{"compound": "gas-phase reaction In(dmamp)3 → In(dmamp)2 + dmamp", "system": "dmamp: 1-dimethylamino-2-methyl-2-propoxo", "method": "PBE0-D3(BJ)", "remark": "not checked against measurements", "DH_298 (bond dissociation enthalpy) [kJ mol⁻¹]": 324.1, "entropy of reaction, ΔS_rxn (T = 298 K, P = 1 bar) [J/(mol K)]": 249}
{"compound": "the gas-phase dissociative ionization e⁻ + ICN → CI + N⁺ + 2 e⁻", "system": "parent molecule: cyanogen iodide", "method": "B2GP-PLYP-D3(BJ)//ωB97X-D3(BJ)", "remark": "this method's mean absolute error is over its lab check's limit", "E_th (thermochemical, 0 K) [eV]": 22.82}
{"compound": "Si(001)-2×1 with adsorbed H on all spectator sites", "system": "band of the rock of SiH2 bonded to Cl and Ge (one mode per cell) at the reacting site after the step SiH2Cl2(g) → SiH2Cl* + Cl* (at neighbouring atoms of two dimers in one row (bare Ge and bare Ge)), 2.4 nm² supercell", "method": "GGA-PBEsol", "remark": "not checked against measurements; the product may have lower forms", "surface-normal component of the infrared intensity per cell [km/mol]": 1.8}
{"compound": "polar orthorhombic (Pca21) Hf₀.₅Zr₀.₅O₂ with Gd on 6.25% of the cation sites and compensating vacancies on 1.56% of the O sites", "system": "(111) film, -2% biaxial strain, one Hf₁₅Zr₁₅Gd₂O₆₃ SQS, lowest-barrier unconstrained switching path found, 32 f.u.", "method": "r2SCAN+rVV10", "remark": "not checked against measurements", "ferroelectric switching energy barrier [meV per formula unit]": 32.6}
{"compound": "α-Al₂O₃", "system": "Sb_Al, spin state with total moment 1 μB for defect charge +1 and 0 μB for defect charge 0", "method": "DD-r2SCAN", "remark": "one charge is never the lowest (negative U)", "configuration coordinate displacement ΔQ for the +1/0 transition [amu^½ Å]": 1.96, "peak atomic displacement for the +1/0 charge-state pair [Å]": 0.14}
{"compound": "decomposition of adsorbed (CH₃)₂NNH₂ to adsorbed N(CH₃)₂ and adsorbed NH₂ on Ir(111) with 9.7 preadsorbed F atoms per nm²", "system": "1.03 nm² surface supercell", "method": "harmonic transition-state theory on r2SCAN+rVV10//rev-vdW-DF2", "remark": "the same calculation in rev-vdW-DF2 missed its lab check on clean surfaces' barriers; the barrier may be too low, as DFT didn't follow the whole path", "base-10 logarithm of the forward reaction rate constant in s⁻¹ at 200 °C": 4.9, "base-10 logarithm of the forward reaction rate constant in s⁻¹ at 300 °C": 6.4, "base-10 logarithm of the forward reaction rate constant in s⁻¹ at 400 °C": 7.5, "log10 of the reverse rate constant in s⁻¹ at 300 °C, per site at unit coverages": 0.7}
{"compound": "gaseous BH⁺", "system": "doublet, cation of: boron monohydride", "method": "ωB97X-D3(BJ)", "Hirshfeld charge q(B) [e]": 0.88, "Hirshfeld charge q(H) [e]": 0.12, "B Hirshfeld spin population": 0.87, "H Hirshfeld spin population": 0.13}
{"compound": "two-step thermal ALD of PtSi on the Si termination of PtSi(011) (axis convention b < a < c) with the PtCl₂(CO)₂ half-cycle followed by the Si₃H₈ half-cycle", "system": "doses: 10 Pa for 2 s then 100 Pa for 10 s, with 5 s purges", "method": "a mean-field microkinetic model on r2SCAN+rVV10//rev-vdW-DF2 (worse than guessing on published processes)", "remark": "this model missed its lab check; growth from the precursor alone may be false; the model has no sink for the precursor's carbon, so any that stays limits growth; some by-products' volatility is assumed; saturation is unsure, as dense layers rebuild the surface; no growth of PtSi, with solid C favoured; that may be false, as this functional puts deposition too far uphill; not yet steady", "net Pt deposition per ALD cycle at 200 °C [atoms/nm²]": 0.00, "net Si deposition per ALD cycle at 200 °C [atoms/nm²]": 0.00}
{"compound": "polar orthorhombic (Pca21) HfO2 with Mg on 9.38% of the cation sites and compensating vacancies on 4.69% of the O sites", "system": "stress-free, one quasi-random Hf29Mg3O61 cell, single domain, axis 1 the long one and 3 along the polarization as counted from fluorite", "method": "GGA-PBEsol", "remark": "not checked against measurements; uncertain, as one strain is very soft", "d31 piezoelectric coefficient [pm/V]": 2.8, "d32 piezoelectric coefficient [pm/V]": -2.8, "d15 piezoelectric coefficient [pm/V]": 4.3, "d24 piezoelectric coefficient [pm/V]": 16.9}
{"compound": "reaction MoH₂F(g) → MoHF(g) + H(g)", "method": "ωB97M-V//ωB97X-D3(BJ)", "remark": "not checked against measurements", "D_0 [eV]": 2.59}
{"compound": "GaN", "space_group": "P6₃mc, no. 186", "system": "Ga vacancy at the threading screw (c-type) dislocation, pure screw, b = [0001] along its own line, minimum-energy core found, single defect in a cell 10.4 Å long along the line", "method": "HSE06 on r2SCAN geometries", "remark": "not checked against measurements", "stable q (core site, E_F − E_V = E_g/2) [e]": 1, "ground-state charge of the defect in bulk material away from the dislocation, E_F at the middle of the band gap [e]": -1, "charge transition level ε(+1/0) at the dislocation core, relative to the bulk VBM [eV]": 1.83, "charge transition level ε(0/-1) at the dislocation core, relative to the bulk VBM [eV]": 2.11, "Fermi level above the bulk VBM at which the defect in the bulk changes between charge states +1 and 0 [eV]": 0.71, "Fermi level above the bulk VBM at which the defect in the bulk changes between charge states 0 and -1 [eV]": 1.47}
{"compound": "an isolated pair of neutral Co and I atoms", "system": "lowest electronic state found, classical scattering by the repulsive part of the potential, I striking Co at rest, by laboratory energy", "method": "scalar-relativistic r2SCAN", "remark": "not checked against measurements", "nuclear stopping cross-section ε_n at an incident energy of 315 eV [eV Å²]": 597, "nuclear stopping cross-section ε_n at an incident energy of 946 eV [eV Å²]": 1140, "nuclear stopping cross-section ε_n at an incident energy of 3153 eV [eV Å²]": 2080, "nuclear stopping cross-section ε_n at an incident energy of 9460 eV [eV Å²]": 3300}
{"compound": "the reaction AlH(CH3)2* → Al(CH3)2* + H* on Al/Co-terminated CoAl(110)", "method": "harmonic transition-state theory on optB88-vdW//rev-vdW-DF2", "remark": "the same calculation in rev-vdW-DF2 missed its lab check on barriers; it probably has a faster way to split", "base-10 logarithm of the forward reaction rate constant in s⁻¹ at 200 °C": 13.0, "base-10 logarithm of the forward reaction rate constant in s⁻¹ at 300 °C": 13.1, "base-10 logarithm of the forward reaction rate constant in s⁻¹ at 400 °C": 13.1, "log10 of the reverse rate constant in s⁻¹ at 300 °C, per site at unit coverages": 12.6, "log₁₀ of the surface reaction probability per collision from the gas phase at 300 °C": 0.0}
{"compound": "neutral O atom interacting with a neutral Pb atom in vacuum", "system": "lowest electronic state found, relative to the separated-atom limit", "method": "scalar-relativistic ωB97M-V", "remark": "not checked against measurements; lacks spin-orbit coupling, which matters here", "interatomic potential energy U(r) at r = 1.5 Å [eV]": 0.786, "interatomic potential energy U(r) at r = 1.6 Å [eV]": -2.232, "interatomic potential energy U(r) at r = 1.8 Å [eV]": -4.609}
{"compound": "amorphous HfO₂ with 6.7 OH/nm²", "system": "reaction O-H* + HfCp2Me2 → O-Hf(C5H5)Me2* + CpH (HfCp2Me2 = bis(cyclopentadienyl)dimethylhafnium) at a full inhibitor layer of butanethiol (bound by BuSH + OH* → C4H9S* + H2O; 3.3 per nm²), 1.19 nm² slab cell, gas phase at 10 Pa", "method": "transition-state theory on rev-vdW-DF2//r2SCAN+rVV10", "remark": "not checked against measurements; a surface atom is drawn up, over an unknown barrier; an unconfirmed saddle; one patch of a glass that a learned potential made; with estimated vibrations", "log10(k/s⁻¹) from the adsorbed state at 250 °C": -14.4}
{"compound": "α-cristobalite SiO₂(101) with a surface NH₂ density of 4.9 nm⁻²", "system": "Cl atom (in Cl3Hf; bonded to Hf; one of 3 alike) of the adsorbed product of the step N-H* + HfCl4 → N-HfCl3* + HCl, adsorbate coverage of 0.61 per nm²", "method": "HSE06 ΔSCF on r2SCAN+rVV10 geometries", "remark": "not checked against measurements; one of several forms of this termination; the surface is metastable, as it has a lower form; the product may have lower forms", "ΔE_B(Cl 2p3/2) relative to Hf-bonded Cl in HfCl₄ gas [eV]": -3.69}